Computed values

Task: estimate the DD-PBE0 on HSE06 geometries result for a vacancy on the magnesium sublattice in magnesia (MgO) (charge 0, spin 1, about D4h symmetry, nucleus: Mg with 6 O at 2.01 to 2.23 Å, 2.23 Å from the atom with the most spin, mean of 2 alike) (remark: HSE06, which gave the structure, may spread the hole too far).
Answer: ²⁵Mg quadrupolar coupling constant C<sub>Q</sub> 7.28 MHz and Voronoi atomic spin population ρ 0.010 electrons